First-principles data

With PBEsol, we obtain for KLa2NbO6 (C2/m, No. 12) (-1.5% biaxial strain in the (010) plane) (remark: without LO-TO splitting) a maximum zone-center phonon frequency (no LO-TO splitting) of 799 1/cm.